crystal	space group	system	theory	remark	result
Zr₆RuTe₂	P31m, trigonal	Teᵢ⁰, supercell size: 27 atoms	EV93	-	density of electronic states g(E) within roughly 0.4 eV on either side of the Fermi level 0.729 states/eV per atom
Ru₂Co₃(100) surface	C2/m, monoclinic	3.6 Å thick	r²SCAN	-	density of electronic states g(E) within roughly 0.2 eV on either side of the Fermi level 0.990 states/eV per atom; electron spin polarization in an energy window around E_F -41.40 %; maximum spin magnetic moment on a single atom 2.113 μ_B
Si₃CGe₂	P3m1, trigonal	Sb(Ge) (site 1 of 2), sublattice concentration 1/8	LDA	doubtful: it includes the strain energy of another functional's geometry	substitution energy E_sub 1.14 eV
HfPd₆In	P4/mmm, tetragonal	-	WC	-	calculated bandgap 0.00 eV
V10Ge7	P-31m	neutral V-on-Ge antisite (6-fold site), 34-atom cell	HSE	-	density of electronic states g(E) within roughly 0.4 eV on either side of the Fermi level 0.485 states/eV per atom
AlIn₂Ga₃As₂Sb₄	C222, orthorhombic	-	SevenNet-l3i5 (machine-learned potential)	-	formation energy from the elements 0.03 eV per atom
BaPbTa₁₅O₃₂	R3, rhombohedral	-	MACE-MPA-0 (machine-learned potential)	doubtful: the cell and its end members may not have kept one structure	alloy formation enthalpy from the R3̄ parent compounds Ba₂Ta₁₅O₃₂ and Pb₂Ta₁₅O₃₂ -0.022 meV per atom
Al₄NP₃	R3m, rhombohedral	Sb(P) (site 3 of 3), sublattice concentration 1/12	r2SCAN-L	doubtful: it includes the strain energy of another functional's geometry	substitution energy E_sub 2.22 eV
Ca2PdNi3As4	P-4m2	neutral Ca vacancy, 30-atom cell, from the pure elements	HSE	doubtful: it includes the strain energy of another functional's geometry	E_form 3.76 eV
RuI3	R-3	sheet, 3 layers	rVV10	-	density of electronic states g(E) within roughly 0.2 eV on either side of the Fermi level 1.188 states/eV per atom
L12 PtNi₃	-	Li(Pt), sublattice concentration 1/8	GGA-PBEsol	-	lattice constant a 3.586 Å; mean dopant–neighbour distance over the 12 closest atoms 2.511 Å; lattice volume change on a per-atom basis -1.070 %
Ba2Ca3Ag2	C2/m	(001) surface, 8.8 Å film	GGA-PBEsol	-	surface energy 0.51 J m⁻²
MgZrRh(100) surface	P4/nmm, tetragonal	13.0 Å thick	PET-OMAD-S (machine-learned potential)	-	surface energy 1.78 J m⁻²
wolframite InNbO₄	-	Cd(In), sublattice concentration 1/4	GGA-PBEsol	-	total spin moment m_s of the cell 0.999 μ_B; maximum spin magnetic moment on a single atom 0.130 μ_B
HfNbCr₄	F4̄3m, cubic	Co(Cr), sublattice concentration 1/16	r²SCAN	-	substitution energy E_sub 0.10 eV
Hf4MoPd	P4/mmm	(110) surface, 9.4 Å film	optB88-vdW	-	density of electronic states g(E) within roughly 0.2 eV on either side of the Fermi level 1.158 states/eV per atom
ZrTiMoPd	F-43m	-	GGA-PBEsol	-	bulk modulus B_0 175 GPa
Zr₃MoZn₂	Cmmm, orthorhombic	-	r²SCAN	-	density of electronic states g(E) within roughly 0.4 eV on either side of the Fermi level 0.769 states/eV per atom; isotropic shear modulus μ (Hill approximation) 43.84 GPa; Hill Young's modulus E_H 117.4 GPa; Poisson's ratio (Voigt–Reuss–Hill average) 0.338; longitudinal wave velocity of the polycrystalline aggregate 4.900 km/s; transverse sound velocity v_t of the polycrystalline aggregate 2.422 km/s
Fe₁₁Si₅	Pm3̄m, cubic	vanadium-for-silicon substitution (site 1 of 3), 20% V-doped	WC	-	density of electronic states g(E) within roughly 0.4 eV on either side of the Fermi level 0.783 states/eV per atom; electron spin polarization in an energy window around E_F 35.89 %; total spin moment m_s of the cell 13.03 μ_B; maximum spin magnetic moment on a single atom 2.480 μ_B
YAg₈(100) surface	I4/mmm, tetragonal	8.8 Å thick	r²SCAN	-	surface energy 0.99 J m⁻²
Mg₂CdZnO₄(100) surface	I4̄2m, tetragonal	7.1 Å thick	r²SCAN	-	avg. NN distance r_NN 1.924 Å; film thickness measured between the outermost atomic centers 6.757 Å; smallest interatomic separation 1.841 Å
TiRuRhIn(110) surface	F4̄3m, cubic	4.4 Å thick	N12	doubtful: it includes the strain energy of another functional's geometry	surface energy 1.85 J m⁻²
PbRu₂O₆	P3̄1m, trigonal	-	OFR2	-	calculated HOMO-LUMO energy gap ΔE_HL 0.000 eV
WCr(001) surface	P4/nmm, tetragonal	6.0 Å thick	GGA-PBEsol	-	WF 4.45 eV
Sc₃AlO₆	Cmc2₁, orthorhombic	-	HSE	-	calculated largest E_g near the Fermi energy 6.024 eV; calculated HOMO-LUMO energy gap ΔE_HL 6.024 eV
Fe₃Co₄	R3̄m, rhombohedral	Mn(Co) (site 2 of 2), sublattice concentration 1/16	r²SCAN	-	lattice constant a 4.011 Å; lattice constant c 17.20 Å; mean dopant–neighbour distance over the 14 closest atoms 2.636 Å; lattice volume change on a per-atom basis 0.718 %
Hf₂Nb₂In	I4/mmm, tetragonal	Ag(In), sublattice concentration 1/5	LDA	doubtful: it includes the strain energy of another functional's geometry	substitution energy E_sub 0.45 eV
RbEuS₂	R3̄m, rhombohedral	As(S), sublattice concentration 1/14	HSE	doubtful: the run may have ended in a false, metastable or unconverged electronic or spin state	density of electronic states g(E) within roughly 0.4 eV on either side of the Fermi level 0.172 states/eV per atom; electron spin polarization in an energy window around E_F 99.60 %
LaTlI	-	Ra(La) in a sheet, sublattice concentration 1/8	r²SCAN	-	WF 4.28 eV
Na₂CdBr₃Cl	Amm2, orthorhombic	-	PET-OMAD-S (machine-learned potential)	-	isotropic shear modulus μ (Hill approximation) 8.56 GPa; Hill Young's modulus E_H 21.61 GPa; highest Γ-point phonon frequency of the simulation cell 187.2 cm^-1; alloy formation enthalpy from the Cmmm parent compounds Na₂CdBr₄ and Na₂CdCl₄ 5.533 meV per atom; Poisson's ratio (Voigt–Reuss–Hill average) 0.262; longitudinal wave velocity of the polycrystalline aggregate 2.703 km/s
Fe₂Pd₈Au(110) surface	C2/m, monoclinic	11.2 Å thick	r²SCAN	-	density of electronic states g(E) within roughly 0.2 eV on either side of the Fermi level 0.572 states/eV per atom; electron spin polarization in an energy window around E_F -53.27 %; maximum spin magnetic moment on a single atom 3.608 μ_B
CsHgBrI2	P21/m	(110) surface, 10.2 Å film	HISS	-	calculated bandgap 4.02 eV